{"compound": "hydroxylated α-cristobalite SiO2(101) with 4.9 single silanols per nm²", "system": "reaction O-H* + SiMe3(NMe2) + H2O → O-SiMe3* + HNMe2 + H2O (first ligand exchange), 1.63 nm² surface cell", "method": "rev-vdW-DF2//r²SCAN+rVV10", "remark": "r2SCAN+rVV10 missed its lab check on barriers; a lower path may exist", "activation barrier relative to an intermediate [eV]": 0.66, "ETS relative to separated reactants [eV]": -1.01, "reverse barrier from the adsorbed products [eV]": 0.85, "overall activation energy, largest rise from any state to a later one, with desorption included [eV]": 0.95}
{"compound": "low-density amorphous structure of InGaZnO4 at 4.75 grams per cubic centimetre", "system": "O atom (bonded to 2 In, 1 Ga and 1 Zn at 1.90 to 2.32 Å), sample 7, generated by quenching, no defect introduced", "method": "HSE06 on r²SCAN geometries", "remark": "such values missed their lab check; a learned potential made the glass", "¹⁷O quadrupolar coupling constant C_Q [MHz]": -2.35}
{"compound": "amorphous HfO2 with 6.7 OH/nm²", "system": "tetrakis(dimethylamido)hafnium adsorbed on a full inhibitor layer of trimethoxy(phenyl)silane (bound by SiPh(OMe)3 + H* → SiC8H11O2* + CH4O; 2.5 per nm²), less one molecule per cell,, in-plane cell area 1.19 nm², pressure of the gas 10 Pa", "method": "transition-state theory on HSE06-D3(BJ)//r²SCAN+rVV10", "remark": "not checked against measurements; one patch of a glass that a learned potential made; the reference layer relaxed to a lower form; with estimated vibrations", "log10(θ) at adsorption-desorption equilibrium for the intact molecule, 250 °C, reactions ignored": -6.0}